Simulation summary

InSb (Pmmn)
functional: WC
electronic DOS in a window of about ±0.2 eV centered on the Fermi energy: 0.616 states/eV per atom
average Fermi velocity: 8.125 10⁵ m/s

InGaNSb (P3m1, #156), (11-20)-oriented surface, 5.8 Å slab
functional: r²SCAN
IP: 4.75 eV

ScRuGe (P-62m, #189)
functional: r²SCAN
electronic DOS in a window of about ±0.2 eV centered on the Fermi energy: 0.248 states/eV per atom

PdPtSTe (R3m, #160)
functional: r2SCAN+D3(BJ)
lattice constant a: 3.802 angstrom
c lattice constant: 18.96 angstrom
density ρ: 9.679 g/cc
average distance from each atom to its closest neighbor: 2.470 angstrom
mean interlayer spacing ⟨d⟩: 6.320 angstrom

rock-salt HfC (Fm-3m), (001) surface, 9.3 Å film
functional: r²SCAN
electronic DOS in a window of about ±0.2 eV centered on the Fermi energy: 0.125 states/eV per atom

CdZnO<sub>2</sub> (P3m1, #156), (11-20)-oriented surface, 3.4 Å slab
functional: PBE+D3(BJ)
remark: doubtful: it includes the strain energy of another functional's geometry
surface energy: 0.95 J m-2

Sn<sub>3</sub>Si<sub>2</sub>GeO<sub>12</sub> (P2, #3)
functional: PBE
hole effective mass m<sub>h</sub>* harmonically averaged over directions: 2.997 mₑ

Ag2Se (P212121), (100) surface, 4.5 Å film
functional: PBEsol
average distance from each atom to its closest neighbor: 2.524 angstrom
distance between the top and bottom atomic planes of the slab: 3.532 angstrom
minimum nearest-neighbour distance: 2.490 angstrom